compound, space group, system, method, theoretical minimum direct band gap [eV], lab value
(010)-oriented α-PbF2 surface, -, d_slab = 5.8 Å, DFT (PBE), 4.462, "bulk PbF2 (CaF2 type, Fm-3m): band gap 5.0 eV (approximate)"
(11-20)-oriented Li3LaCSe surface, #156, d_slab = 4.0 Å, DFT (PBE), 0.623, -
Sb2SeSTe, #10, "nanosheet, 3-layer", HSE06@PBE, 0.920, -
TiO2-II, Pbcn, -, HSE03, 3.814, "TiO2 (anatase, I41/amd): smallest direct gap 3.5 eV"
(11-20)-oriented InAl2Sb3 surface, #156, d_slab = 4.5 Å, HSE06@PBE, 1.937, -
(110)-oriented rock-salt LiCl surface, -, d_slab = 3.6 Å, DFT (r2SCAN), 5.972, "bulk LiCl (rock salt, Fm-3m): band gap 9.4 eV (mostly low-temperature values)"
(100)-oriented SiGe surface, #44, "5.9 Å slab, dangling bonds saturated with H", HSE06@PBE, 2.190, -
BiSbTe3, #10, "nanosheet, 1-layer slab", r²SCAN+D4, 1.162, -